DFT results

HSE06 on r2SCAN+rVV10 geometries run on free-standing (001) slab of tetragonal (P42/nmc) ZrO2 with 7 cation layers, clean slab, indexed to a 3.6 × 3.6 × 5.2 Å bulk cell (remark: not checked against measurements; the k-mesh can miss a band edge) finished: electron affinity from the bulk CBM, averaged over both surfaces = 3.17 eV
HSE06 on r2SCAN+rVV10 geometries run on freestanding (101)-oriented HfO2 thin film 8 cation layers thick, cut from the ferroelectric orthorhombic Pca2_1 phase, P_s along c, 2 × (OH⁻ on the + face, H⁺ on the − face) adsorbed per cell of area 36 Å² (remark: not checked against measurements; sensitive to the arrangement of H; the k-mesh can miss a band edge) finished: electron affinity of the P+ face measured from the bulk E_C = -0.07 eV, E_vac − E_CBM(bulk) at the negative polar face = -0.07 eV
one-shot HSE06 on r2SCAN+rVV10 orbitals and geometries run on vacuum-separated Hf0.5Zr0.5O2 (-111) slab containing 3 cation layers and constructed from the monoclinic structure (space group P21/c), cations ordered in alternating Hf and Zr planes, 4 H2O per surface, in-plane cell area 44 Å² (remark: not checked against measurements; some molecules are loosely bound and turn easily; sensitive to the arrangement of H; the k-mesh can miss a band edge) finished: electron affinity from the bulk CBM, averaged over both surfaces = 0.85 eV